CrIr3 [Pm-3m], uniaxial strain ε = +0.75% along [111] / DFT (r2SCAN) / a: 3.812 angstrom / crystal density: 18.84 g cm⁻³ / average nearest-neighbor distance: 2.688 angstrom / minimum first-shell coordination distance d_min of Ir: 2.688 angstrom / distance from Ir to its farthest first-shell neighbor: 2.704 angstrom / average transverse strain: -0.120 % [experiment: unstrained CrIr3 (α', ordered Cu3Au type, Pm-3m): a = 3.801 Å]
Au6InSn [Cmmm] / DFT (r2SCAN) / a: 7.354 angstrom / b lattice parameter: 11.29 angstrom / c: 3.707 angstrom / crystal density: 15.27 g cm⁻³ / average nearest-neighbor distance: 2.802 angstrom / minimum first-shell coordination distance d_min of Sn: 2.836 angstrom